Computed values

At the EAM (force field) level, Ag3CuPt6Ti2 (Cm, no. 8) (remark: doubtful: it relaxed to a cell whose proportions differ from the given one's by over 8%) shows a K0 of 198 GPa.
At the MACE-MPA-0+D3(BJ) (machine-learned potential) level, ordered Mg0.25Cd0.75Se (P-43m, no. 215) shows a K0 of 45 GPa.
At the PET-OMAD-S (machine-learned potential) level, Ga2Ru3V3 (R3m, no. 160) shows a K0 of 223 GPa.
At the PET-OMAD-S (machine-learned potential) level, MoNb5 (Cmmm, no. 65) shows a K0 of 162 GPa.